Computed values

Re at the Σ5 (001) twist grain boundary in fcc Rh (one solute atom per 0.72 nm²) was studied in r2SCAN (remark: not checked against measurements), where its solute segregation energy at the fracture surface, lowest-energy site of both surfaces, relative to a substitutional site in bulk Rh (negative means attraction to the surface) equals -0.32 eV.